Computed values

compound  space group  functional  result
tetragonal IrGa3 (100)  #136  r2SCAN  surface energy per unit area 1.0 J m⁻²
CuMg3V16O36  P1  r²SCAN+U  largest atom-resolved magnetic moment 0.73 μ_B; Js 0.02 T
L12 LuAl3 (111)  #221  RPA, on RPBE's structures  E_ads^RPA(CO) -0.64 eV
monoclinic Zr2Ti3Ge4 (21-1)  #14  r2SCAN  surface energy per unit area 2.0 J m⁻²